Simulation summary

Within r2SCAN ΔSCF on r2SCAN+rVV10 geometries, a C atom (in C9H23HfN2O; bonded to 3 H and N; 3.0 Å above the adsorbate-free surface's top heavy atom) of the adsorbed product of the step O-Hf(NEtMe)3* + iPrOH → O-Hf(NEtMe)2(OiPr)* + HNEtMe (earlier: Hf(NEtMe)4 binds at O-H and loses NEtMe as HNEtMe) on α-cristobalite SiO₂(101) surface with 4.9 single silanol groups per nm² (coverage = 0.61/nm2) (remark: not checked against measurements; the product may have lower forms) is found to have a carbon 1s core-level shift (CLS) from the C site with 3 H and one N as nearest neighbours in an isolated Hf(NEtMe)4 molecule of 0.27 eV, an initial-state contribution to the C 1s core-level shift relative to C bonded to 3 H and N in gas-phase Hf(NEtMe)4 of 0.69 eV and a C 1s core-level shift (final-state part only) vs. C bonded to 3 H and N in gas-phase tetrakis(ethylmethylamino)hafnium of -0.42 eV.

Within B2GP-PLYP-D3(BJ)//ωB97X-D3(BJ), the Rh(OAc)₂⁺ + NH₂ + 2e⁻ channel in electron ionization of gas-phase Rh(NH₂)(OAc)₂ (remark: not checked against measurements; a ground state's spin is unsure) is found to have a thermodynamic energy threshold E_thr at 0 K of 10.51 eV.

Within ωB97M-V/SMD//B3LYP-D4, Si nitride Si-N scission by HF (Si(NH₂)₂F-NHSiH₃ cluster, aqueous phase) (explicit solvation by 4 further H2O, 1 mol dm⁻³ etchant, by an associative mechanism) (remark: this method missed its lab check) is found to have a ΔE_elec of the reactant complex vs. separated reactants of -50.4 kJ/mol, a ΔE_elec of TS1 (Si-F formation) vs. separated reactants of -43.9 kJ/mol, a relative electronic energy of the first intermediate (adduct, separated reactants = 0) of -129.6 kJ/mol, an electronic energy change from the separated reactants to the second transition state, in which a new Si–O bond is formed of -71.1 kJ/mol, a relative electronic energy of the second intermediate (adduct, separated reactants set to zero) of -79.3 kJ/mol and an E(TS3) − E(separated reactants) for the step with 2 H transfers of -70.5 kJ/mol.

A C atom (bonded to 3 H and C) of intact adsorbed acetic acid on InP(110) (clean surface) (coverage = 0.68/nm2) was studied in HSE06 ΔSCF on r2SCAN+rVV10 geometries (remark: not checked against measurements), where its C 1s core-level shift (CLS) from the line of C with bonds to 3 H and to C in gas-phase AcOH equals -0.80 eV.

gaseous TiMe (name: methyltitanium) was studied in ωB97X-D3(BJ), where its zero-point vibrational energy equals 0.901 eV, its harmonic frequency of the softest vibrational mode equals 425 1/cm and its highest ν_harm equals 3075 1/cm.

H at an interstitial site in low-density amorphous InGaZnO₄, ρ = 5.24 g cm⁻³ was studied in HISS (remark: a learned potential made the glass; not checked against measurements; some of its traps are shallow in r2SCAN, and may ionise in a larger cell), where its standard deviation among sites of the thermodynamic charge transition level (+1/-1) equals 0.24 eV and its site-to-site standard deviation of the +1/-1 thermodynamic transition level, allowing any energy-lowering hop in each charge state equals 0.24 eV.

the reaction Ru(acac)3* + H* → Ru(acac)2* + Hacac* on Ru(0001) precovered with 7.5 H per nm² (1.59 nm² cell, Hacac: acetylacetone (enol), acac: acetylacetonate) was studied in harmonic transition-state theory on optB88-vdW//rev-vdW-DF2 (remark: the same calculation in rev-vdW-DF2 missed its lab check on clean surfaces' barriers; the barrier may be too low, as DFT didn't follow the whole path; DFT didn't follow the whole path; may be too fast, as any rise to the separated fragments isn't counted), where its log10 of the forward rate constant in site⁻¹ s⁻¹ at 200 °C and unit coverages equals -0.9, its log10 of the forward rate constant in site⁻¹ s⁻¹ at 300 °C and unit coverages equals 1.6 and its log10 of the forward rate constant in site⁻¹ s⁻¹ at 400 °C and unit coverages equals 3.3.

Within HSE, the C–vacancy complex (C_O–V_O) in cubic Y₂O₃ (in the energetically most favorable arrangement on its migration route) (remark: a rival form or path lies close; not checked against measurements) is found to have a relaxation volume ΔV_rel of the 0 charge state of -0.7 Å^3.

Within HSE, I_S in free-standing monolayer 1T-HfS₂ is found to have a most stable charge state for E_F at midgap of 1 e, a highest stable charge state of 1 e and a lower limit of the stable charge-state range of 0.00 e.

AlH(N(CH₃)₃) adsorbed on Al/Rh-terminated RhAl(110) was studied in rev-vdW-DF2, where its shortest Al–Rh bond length between adsorbate and surface equals 2.31 Å, its shortest Al(adsorbate)–Al(surface) bond length equals 2.80 Å, its shortest H–Rh bond length between adsorbate and surface equals 1.68 Å, its Al–N bond length in the adsorbate equals 2.02 Å, its C–N bond length in the adsorbate equals 1.49 Å and its Al–H bond length in the adsorbate equals 1.95 Å.

N substituting for O near the a-HfO₂/a-InGaZn₄O₇ interface (distance from interface 1 into the amorphous InGaZn₄O₇: 0.5 Å) was studied in HSE (remark: one site in one model; the glass itself may hold the carrier; this method missed its lab check), where its +1/-1 trap level above the valence band edge of amorphous InGaZn₄O₇ equals 1.71 eV.

Within ωB97M-V//ωB97X-D3(BJ), gaseous SiMe3(OPh) (name: trimethyl(phenoxy)silane) (remark: not checked against measurements) is found to have a vertical ionization energy of 8.50 eV and an IP_ad of 7.85 eV.